Simulation summary

binary-encounter-Bethe (BEB) theory on Hartree-Fock orbitals with an ωB97M-V threshold predicts that gaseous CH2SiH3 (name: silylmethyl radical) (remark: not checked against measurements) has a total electron-impact ionization cross section at 70 eV of 6.98 Å², a total electron-impact ionization cross section at 100 eV of 6.60 Å², a total electron-impact ionization cross section at 200 eV of 5.00 Å², a total electron-impact ionization cross section at 500 eV of 2.82 Å² and a total electron-impact ionization cross section at 1000 eV of 1.68 Å².
r2SCAN gives a Ga atom (bonded to 5 O; 3.49 Å from the defect) at an O vacancy holding one H (charge -1; as H on metal; the missing O was bonded to 3 In; nearest metals In at 1.9 Å, In at 1.9 Å, In at 2.0 Å, Zn at 2.9 Å and Ga at 3.5 Å) in amorphous InGaZnO4 cooled from the melt at 3 K/ps (remark: such values missed their lab check; a learned potential made the glass; metals trap two of the electrons, and in HSE06 such forms are almost never as stable as charge +1; includes a lasting rearrangement of the glass) a quadrupole coupling C_Q of ⁷¹Ga of -21.1 MHz and a field-gradient asymmetry η of 0.69.
r²SCAN on PBEsol geometries gives randomly distributed O interstitials in W (tungsten) (Im-3m) (12.0 defects per 100 lattice sites) (remark: not fully relaxed) a density of states at the Fermi level of 0.45 states/(eV atom).
a collision-limit estimate on CCSD(T)//PBE0-D3(BJ) predicts that the gas-phase reaction ReF5 → ReF4 + F (remark: not checked against measurements) has a log10 of an upper bound on the high-pressure rate constant in s⁻¹ (200 °C) of -24.9, a log10 of an upper bound on the high-pressure rate constant in s⁻¹ (300 °C) of -17.6 and a log10 of an upper bound on the high-pressure rate constant in s⁻¹ (400 °C) of -12.5.
RPBE//r²SCAN+rVV10 gives the reaction F* + H* → HF(g) (recombinative desorption) at the two atoms of one dimer (Si-F and Ge-H) on otherwise clean Si(001)-2×1 (2.36 nm² cell) (remark: r2SCAN+rVV10 missed its lab check on barriers) an activation barrier of 2.22 eV, a reverse barrier (from the adsorbed products) of 0.20 eV and an overall barrier (largest rise from any state to a later one, desorption included) of 2.22 eV.
scalar-relativistic r²SCAN gives an isolated neutral Kr–Sr atom pair (lowest state identified, negative values mean the strontium end is negative) a dipole moment (0.3 Å apart) of -0.86 D, a dipole moment (0.35 Å apart) of -2.29 D, a dipole moment (0.4 Å apart) of 0.38 D, a dipole moment (0.45 Å apart) of 0.22 D, a dipole moment (0.5 Å apart) of 0.98 D and a dipole moment (0.6 Å apart) of 0.76 D.
PBE0-D3(BJ)//ωB97X-D3(BJ) gives the gas-phase dissociative ionization e⁻ + RhCp(PF3) → RhCp⁺ + PF3 + 2 e⁻ (remark: not checked against measurements; a ground state's spin is unsure) a thermochemical threshold energy at 0 K of 8.47 eV.
r2SCAN gives wurtzite GaN with Ca on 16.7% of the cation sites and Ti on 16.7% of the cation sites ((0001) film at +2% biaxial strain, one quasi-random Ga32Ca8Ti8N48 cell) (remark: not checked against measurements) a lattice constant a of 3.373 Å and a lattice constant c of 5.166 Å.
PBE0-D3(BJ) gives gaseous GeH3(NMe2) a shortest Ge-H distance (centre to ligand) of 1.527 Å, a longest Ge-H distance (centre to ligand) of 1.542 Å, a Ge-N distance (centre to ligand) of 1.836 Å, an intrinsic atomic orbital charge on the central Ge of 0.62 e and a Bader charge on the central Ge of 1.59 e.
r²SCAN+rVV10 predicts that wurtzite Al0.83Sc0.17N with Y on 2.08% of the cation sites (stress-free, one quasi-random Al39Sc8YN48 cell, single domain) (remark: not checked against measurements) has an elastic constant C11 of 341 GPa, an elastic constant C12 of 145 GPa, an elastic constant C13 of 126 GPa, an elastic constant C33 of 280 GPa and an elastic constant C44 of 104 GPa.
r²SCAN + Boltzmann transport (3- and 4-phonon and isotope scattering) predicts that 4H-SiC (P63mc) (4H polytype, 300 K, relaxation-time approximation) has a phonon mean free path (below which 10% of the heat is carried) of 74 nm, a phonon mean free path (below which 50% of the heat is carried) of 820 nm and a phonon mean free path (below which 90% of the heat is carried) of 8200 nm.
PBEsol on HSE06 geometries gives a vacancy of O in rutile TiO2 (P42/mnm) (charge +1, spin 1/2, about Cs symmetry, nucleus: Ti with 6 O at 1.91 to 1.99 Å, 3.51 Å from the atom with the most spin) (remark: the defect's images may have set the spin's place; its structure isn't quite that of the measured centre) a net spin on the atom (in its Voronoi cell) of 0.031 electrons.
r²SCAN+rVV10 predicts that NF2 adsorbed on the clean Cu(111) surface (adsorbed without dissociation, 1.14/nm²) has a shortest bond from adsorbate N to surface Cu of 1.95 Å and a largest change in F-N bond length on adsorption of 0.109 Å.
r²SCAN with HSE06 band edges predicts that O_i in CuAu-ordered GaAlAs2 (ordered phase of the alloy) (remark: a lower state may be missing) has a transition level above valence band (0/-2) of 1.10 eV and a transition level below conduction band (0/-2) of 0.75 eV.
r2SCAN gives N_i in diamond (carbon) (charge state -1) (remark: such values missed their lab check) an initial-state C 1s binding-energy shift from the perfect crystal (one atom 1.3 Å from the defect's centre) of -5.13 eV, an initial-state C 1s binding-energy shift from the perfect crystal (mean over 2 atoms 1.4 Å from the defect's centre) of -0.71 eV, an initial-state C 1s binding-energy shift from the perfect crystal (mean over 2 atoms 2.2 Å from the defect's centre, the lower in value of 2 sorts there) of -1.96 eV, an initial-state C 1s binding-energy shift from the perfect crystal (mean over 4 atoms 2.2 Å from the defect's centre, the higher in value of 2 sorts there) of -0.99 eV, an initial-state C 1s binding-energy shift from the perfect crystal (mean over 2 atoms 2.4 Å from the defect's centre) of -0.72 eV and an initial-state C 1s binding-energy shift from the perfect crystal (mean over 2 atoms 2.5 Å from the defect's centre) of -0.50 eV.
RPBE//rev-vdW-DF2 predicts that the reaction N(CH3)2* → CH3NCH2* + H* on Hf/N-terminated HfN(100) (remark: not checked against measurements; the program warned about an electronic state) has a reaction energy (each species adsorbed separately) of 0.11 eV.